[r2SCAN+rVV10] hydroxylated (101) surface of α-cristobalite SiO₂, 4.9 OH nm⁻², all single silanols, reaction O-AlMe2* + NH3 → O-AlMe(NH2)* + CH4 (co-reactant's ligand exchange; following O-H* + AlMe3 → O-AlMe2* + CH4; the grafted Al is bonded to one O and one OH of the surface), periodic surface cell, 1.63 nm² (remark: this method missed its lab check on barriers): activation barrier relative to the adsorbed state = 0.84 eV, TS energy vs. separated reactants = -0.16 eV, reverse activation energy from the adsorbed products = 0.45 eV
[HSE06-D3(BJ)//r2SCAN+rVV10] silicon (100) surface in the 2×1 reconstruction with one hydrogen atom at each end of every dimer, etch step (*Si)2(*SiH)SnF + HF(g) → (*Si)(*SiH)SnF2 + *SiH (HF breaking the Sn-Si back bond; Sn in place of the reacting Si atom), supercell cross-section 1.18 nm² (remark: r2SCAN+rVV10 missed its lab check on barriers): activation barrier relative to the adsorbed reactants = 1.75 eV, ETS (relative to separated reactants) = 1.19 eV, reverse activation energy = 1.03 eV